DFT results

| Compound | Symmetry | Case | Functional | Remark | Result | measured |
|---|---|---|---|---|---|---|
| AuGaTe2 | R-3m | - | SCAN | - | density of states within about 0.2 eV of the Fermi level 0.461 states/eV per atom; mean Fermi velocity 9.593 10⁵ m/s | - |
| yttrium hexaboride | #221 | - | GGA-PBEsol | - | formation energy -0.40 eV/atom | - |
| TiSn3S3Se5 | #6 | - | PET-OMat-S+D3(BJ) (machine-learned potential) | - | formation energy -0.60 eV/atom | - |
| vacancy-ordered double perovskite cesium hafnium chloride | - | +1.5% isotropic strain within the (110) plane | GGA-PBEsol | - | energy relative to the unstrained cell 0.639 meV/atom; mean in-plane stress, positive in tension 0.307 GPa | - |
| CrWHfN3 | #156 | - | GGA-PBE | not the ground state; doubtful: the run may have ended in a false, metastable or unconverged electronic or spin state | net magnetic moment 0.01 μB/atom | - |
| NaMgNdHg | #216 | uniaxially strained by -1% along [001] | SevenNet-l3i5 (machine-learned potential) | not the ground state | volume 27.1 Å³/atom | - |
| wurtzite MgTe | P63mc | - | GGA-PBEsol | - | calculated band gap 2.40 eV | band gap = 3.49 eV (β, wurtzite, direct) |
| PtGe3SSe3 | #160 | - | SevenNet-0 (machine-learned potential) | doubtful: it relaxed to a cell whose proportions differ from the given one's by over 8% | formation energy -0.23 eV/atom | - |